ordered Mg0.75Zn0.25O (Cmmm, no. 65), uniaxial strain ε = +0.5% along [100] by HSE06@PBE → calculated band gap 4.97 eV
ordered Sn1.5Si0.5Pb (P3m1, no. 156) by MACE-MPA-0 (machine-learned potential) → minimum optical phonon frequency ω_min at the Γ point (imaginary modes negative) 23.37 1/cm
MgZn3O4 (Pm), +1.5% biaxial strain in the (010) plane by r2SCAN meta-GGA → a 5.656 Å, length of lattice vector b 3.188 Å, c lattice constant 10.86 Å, mass density 4.902 g/cm^3, average nearest-neighbor distance ⟨dNN⟩ 1.980 Å, shortest Mg nearest-neighbour distance 1.965 Å
Mg2ZnO3 (P-3m1), +2% biaxial strain in the (0001) plane by r2SCAN meta-GGA → calculated band gap 2.80 eV
Mn2RhC2 (Cmcm, no. 63) by DFT (PBE) → E_form 0.38 eV/atom
ordered InGa0.5Al0.5Se3 (R3, no. 146) by PET-MAD-S 1.6 (machine-learned potential) → cell volume per atom 23.3 Å3/atom
ordered Ga0.75Al0.25N (P3m1, no. 156) by GFN1-xTB (tight binding) → minimum optical phonon frequency ω_min at the Γ point (imaginary modes negative) 72.44 1/cm
FeIrMn2 (Fm-3m, no. 225) by DFT (PBE) → mass density 11.75 g/cm^3, average nearest-neighbor distance ⟨dNN⟩ 2.542 Å, a 5.871 Å, ⟨d⟩ from the Mn site to its 8 NNs 2.542 Å
TaSTe (F-43m, no. 216) by DFT (PBEsol) (remark: doubtful: the average over energy may be far from the value at the Fermi level itself, and can even change the other way) → near-Fermi-level density of states (DOS, window half-width ≈ 0.4 eV) 0.646 states/eV per atom
Zn2SnGeO6 (R3) by DFT (PBEsol) → average electron effective mass 0.20 m_e
LaYAl2O6 (I-42m, no. 121), -0.5% isotropic strain within the (001) plane by DFT (PBEsol) → orientationally averaged effective hole mass (harmonic average) 1.043 m_e, total energy per atom referenced to zero strain 0.656 meV/atom, direction-averaged in-plane stress σip (positive for tension) -1.801 GPa
ZrSnS3Se (P3m1, no. 156), (0001) biaxial strain, ε∥ = -3.6%, ε⊥ = 0 by HSE06 hybrid DFT (remark: doubtful: the step to a band edge, which was taken from another method's bands, may not hold here) → calculated Eg^dir 1.798 eV
Ba2InSbO6 (P4/mmm, no. 123) by r2SCAN meta-GGA → mass density 6.975 g/cm^3, average nearest-neighbor distance ⟨dNN⟩ 2.184 Å, a 4.142 Å, c lattice constant 8.425 Å, ⟨d⟩ from the Sb site to its 6 NNs 2.020 Å [measured: Ba2InSbO6 (tetragonal): density = 7.33 g/cm³]
ScLuAl2O6 (R3, no. 146) by MACE-MPA-0 (machine-learned potential) → G_VRH 89.77 GPa, E_VRH 232.4 GPa, C11 327.6 GPa, C12 151.6 GPa, C13 105.2 GPa, C33 320.3 GPa
CoAg2Cu (Ama2, no. 40), uniaxial strain ε = +1% along [010] by DFT (PBE) → near-Fermi-level density of states (DOS, window half-width ≈ 0.2 eV) 0.737 states/eV per atom, near-EF spin polarization -57.20 %, maximum spin magnetic moment on a single atom 1.600 Bohr magnetons
TaSi2CGe2 (Cm, no. 8) by PET-OMAD-S (machine-learned potential) (remark: without LO-TO splitting) → highest optical phonon frequency at Γ 812 1/cm
ordered Ga0.5Al0.5Sb (P3m1, no. 156) by DFT (PBE) → minimum optical phonon frequency ω_min at the Γ point (imaginary modes negative) 43.82 1/cm
ordered Hf0.75Zr0.25O2 (C2/m, no. 12), (001) biaxial strain, ε∥ = -3%, ε⊥ = 0 by DFT (PBE) → calculated band gap 4.19 eV
rock salt PbSe by DFT (PBEsol) (remark: without LO-TO splitting) → highest optical phonon frequency at Γ 53 1/cm [measured: zone-centre TO phonon = 44 cm⁻¹ (300 K)]
ordered Zr0.5Ti0.5N (P-6m2, no. 187) by r2SCAN meta-GGA → a 3.069 Å, c lattice constant 5.305 Å, mass density 6.412 g/cm^3, average nearest-neighbor distance ⟨dNN⟩ 2.194 Å
LiPtIn2 (Fm-3m) by DFT (PBEsol) (remark: without LO-TO splitting) → highest optical phonon frequency at Γ 314 1/cm
KLaAu4O8 (I-4, no. 82) by SevenNet-0 (machine-learned potential) → cell volume per atom 15.0 Å3/atom
rock salt MgO by GW (G0W0@PBE) → calculated Eg^dir 7.650 eV [measured: band gap = 7.5 eV (cubic)]
CoNi3 (P63/mmc, no. 194) by PET-OMat-S (machine-learned potential) → energy relative to the R-3m phase 15.63 meV/atom